First-principles data

formula; system; theory; remark; ¹⁷O QCC (C_Q) [MHz]
amorphous InGaZnO4 (cooled at 270 K/ps); "O atom (bonded to 2 In and 2 Zn; 3.12 Å from the defect) at an O vacancy (charge 0; the missing O was bonded to 1 In and 2 Zn; nearest metals Zn at 1.4 Å, In at 1.7 Å, Zn at 1.8 Å, In at 3.2 Å and Zn at 3.5 Å)"; HSE06 on r2SCAN geometries; "such values missed their lab check; a learned potential made the glass; the structure isn't a minimum in HSE06"; 3.37